At the HSE06 ΔSCF on r2SCAN+rVV10 geometries level, a surface Mg atom (bonded to 5 O, and to F of the adsorbate; 1.1 Å below the adsorbate-free surface's top heavy atom; Mg-O 2.01 to 2.12 Å, Mg-adsorbate F 1.98 Å; one of 2 alike) beside reacted WF6 (split into F5OW (with O from the slab, with no bond to the surface) and F (on Mg)) on hydroxylated MgO(111) substrate with 13.1 × 10¹⁴ bridging OH groups/cm² (coverage 1.09 per nm²) (remark: its lab check passed, but had no case like this; other products may be lower) shows a core-level Mg 2p3/2 binding-energy shift (relative to the substrate's own line) of 0.07 eV.